Calculated properties

At the PBEsol on HSE06 geometries level, a fluorine–fluorine defect pair (F_O–F_O) in m-O2Zr (charge +1, spin 1/2, on the O site with 3 Zr at a mean 2.09 Å and the O site with 3 Zr at a mean 2.09 Å, about C1 symmetry, nucleus: Zr with 7 O at 2.07 to 2.30 Å, 3.33 Å from the atom with the most spin) (remark: not checked against measurements) shows a C_Q(⁹¹Zr) of -20.3 MHz.

According to DD-PBE0 on HSE06 geometries, an yttrium–vacancy defect pair (Y_Zr–Va_O) in HfO4Zr [Pc] (polar orthorhombic phase, Hf and Zr in alternate (001) planes, charge 0, spin 1/2, on the O site with 1 Hf and 2 Zr at a mean 2.11 Å, about C1 symmetry, nucleus: Zr with 6 O at 2.01 to 2.25 Å, 3.59 Å from the atom with the most spin) has a C_Q(⁹¹Zr) of -36.2 MHz and a site spin magnetisation (Voronoi-cell integration) of 0.181 electrons.